Calculations on GaGeO3 (P-31m) with HSEsol yield a calculated E_g of 4.06 eV.